Calculated properties

A Zn atom (neighbours O at 1.91, 1.93, 2.07 and 2.08 Å; nearest metal Ga at 2.81 Å; 3.98 Å from the defect) at interstitial H (charge 0; as H on metal; nearest metals Zn at 1.7 Å, In at 2.4 Å, Zn at 2.7 Å, Zn at 3.0 Å and Zn at 3.8 Å) in InGaZnO4 (amorphous, low density, 5.53 g/cm³) was studied in r2SCAN (remark: a learned potential made the glass; the structure isn't a minimum in HSE06; this form is never the stable one in HSE06), where its integrated s spin density within the atom's PAW sphere equals 0.002 electrons, its spin-up minus spin-down p occupancy of the atom's PAW sphere equals 0.003 electrons and its d-orbital spin population in the atom's PAW sphere equals 0.006 electrons.
An O atom (neighbours Zn at 2.03 Å (which has 4 O), In at 2.08 Å (4 O), In at 2.25 Å (4 O), In at 2.31 Å (6 O); 2.71 Å from the defect) at an O vacancy (charge +1; the missing O was bonded to 2 In, 1 Ga and 1 Zn; nearest metals In at 1.9 Å, Zn at 2.2 Å, Ga at 2.3 Å, In at 2.8 Å and Zn at 3.7 Å) in amorphous indium gallium zinc oxide with an atomic ratio of In:Ga:Zn = 2:1:3 was studied in HSE06 on r2SCAN geometries (remark: a learned potential made the glass; this form is never the stable one in HSE06), where its integrated s spin density within the atom's PAW sphere equals 0.008 electrons and its spin-up minus spin-down p occupancy of the atom's PAW sphere equals 0.059 electrons.